* post-perovskite CaPtO₃: GW (G0W0@r2SCAN) calculated direct gap Eg,dir 3.029 eV